First-principles data

[one-shot HSE06 on r2SCAN+rVV10 orbitals and geometries] a free-standing (001) film of 6 cation layers cut from monoclinic (P21/c) Hf0.5Zr0.5O2, Hf and Zr in alternate planes, with 3 H2O taken up on each face per 27 Å² cell (remark: not checked against measurements; some molecules are loosely bound and turn easily; sensitive to the arrangement of H): change in ionisation energy from the bare film (from the bulk band edge, mean of both faces) = -1.83 eV
[one-shot HSE06 on r2SCAN+rVV10 orbitals and geometries] free-standing (101) slab of polar orthorhombic (Pca21) HfO2 with 8 cation layers, polar axis [001], HCl-covered surfaces (1 HCl/36 Å² each) (remark: not checked against measurements; it may have no barrier to the lower form; sensitive to the arrangement of H; only metastable): change in ionisation energy from the bare film (from the bulk band edge, mean of both faces) = 1.41 eV
[one-shot HSE06 on r2SCAN+rVV10 orbitals and geometries] a free-standing (111) film of 3 cation layers cut from monoclinic (P21/c) ZrO2, with 4 H2O taken up on each face per 49 Å² cell (remark: not checked against measurements; sensitive to the arrangement of H): change in ionisation energy from the bare film (from the bulk band edge, mean of both faces) = -0.85 eV
[one-shot HSE06 on r2SCAN+rVV10 orbitals and geometries] a free-standing (100) film of 8 cation layers cut from anatase (I41/amd) TiO2, 2×1 cell, with 4 × (O replaced by NH) on each face per 72 Å² cell (remark: not checked against measurements; sensitive to the arrangement of H): change in ionisation energy from the bare film (from the bulk band edge, mean of both faces) = -0.76 eV
[one-shot HSE06 on r2SCAN+rVV10 orbitals and geometries] freestanding Al2O3 thin film with (100) surfaces and 6 cation layers derived from the bulk θ structure (C2/m), indexed with a = 11.8 Å, b = 2.9 Å, c = 5.6 Å, (2×1) slab, each surface with 2 adsorbed HCl per 33 Å² (remark: not checked against measurements; some molecules are loosely bound and turn easily; sensitive to the arrangement of H): change in ionisation energy from the bare film (from the bulk band edge, mean of both faces) = 1.97 eV